DFT results

Co₃Ni₃Cu intermetallic (space group #191)
functional: r2SCAN
formation energy: 0.18 eV/atom